Computed values

At the r²SCAN+U level, pseudobrookite-type iron dititanate (temperature: 166) shows a relative weight of four-phonon processes in the scattering of heat-conducting phonons at 166 K (r2SCAN+U Boltzmann transport) of 4.5 % and a phonon mean free path at 50% cumulative lattice thermal conductivity at 166 K (BTE, r2SCAN+U) of 139.1 nm.
At the r²SCAN+rVV10 level, Dy5Ni2In4 (Pbam) shows a width of the energy window where the principal components of Re ε differ in sign of 0.00 eV, a CIELAB chroma of 2, a lightness L* of 76.7, a red–green coordinate a* of 0.00, a color coordinate b* of 2 and a smallest eigenvalue of the plasma frequency tensor of 1.77 eV.
At the phonons at Γ and the response to a field (r²SCAN+rVV10) level, ordered Mg0.5Zn0.5Se (P-4m2) shows a static relative permittivity supplied to AMSET of 8.0 and an effective POP energy of 35 meV.
According to r²SCAN+U, manganese(II) phosphate fluoride (C2/c) has a calculated energy gap of 3.56 eV.
At the DFT (r2SCAN) level, ScZrRhSi2 (C2/m) shows a bulk modulus of 151 GPa.
At the r²SCAN, for the best-conducting or the mean polarisation level, DyCu4In (F-43m) shows a photon energy at which the imaginary part of the interband dielectric function reaches 1 (highest-conductivity polarization or polarization average) of 0.64 eV.
According to DFT (r2SCAN), ScSbS3 (Pnma) has a bulk modulus of 30 GPa.
At the G0W0 from r²SCAN, before the exciton level, Föppl-structure lithium peroxide shows a calculated G₀W₀ quasiparticle gap (excitonic effects neglected) of 6.33 eV.
According to r²SCAN+rVV10, MgPtGa4 (I4/mcm) has a shear modulus of 41 GPa and a Young's modulus (Y) of 107 GPa.
At the r²SCAN+U level, MnAlSiO5 (Pnnm) (remark: without LO-TO splitting) shows an ω_max(Γ) of 1053 1/cm.
According to DFT (r2SCAN), Tm3Rh4Cd (R-3m) has a ΔHf of -0.89 eV atom⁻¹.
According to DD-r²SCANH, silicon dicarbodiimide (Pn-3m) has a difference between the lowest direct and fundamental band gaps (E_dir − Eg) in DD-r2SCANH of 0.00 eV.
At the DFT (r2SCAN) level, Sc4ZrO(40-1) (C2/c) shows an electron work function of 3.17 eV.
At the DFT (r2SCAN) level, Sr4V4O11 (C2/m) (remark: without LO-TO splitting) shows an ω_max(Γ) of 861 1/cm.
At the hybrid DFT (HSE06) level, Ag2MgSnS4 (P-42m) shows a Nv*K* for holes (HSE06) of 1.5, a smallest principal hole effective mass (HSE06) of 1.10 m_e, a HSE06 hole effective mass along the heaviest direction of 1.26 m_e, a smallest HSE06 direct gap between the top two valence bands near the band edge of 0.03 eV, an assured hole Fermi surface complexity factor (HSE06) of 1.5 and an assured hole DOS mass mdh calculated with the HSE06 hybrid functional of 1.58 m_e.
According to DFT (r2SCAN), the (110) surface of IrCu2Ga7 (P4/mnc) has a specific surface energy of 0.94 J m⁻².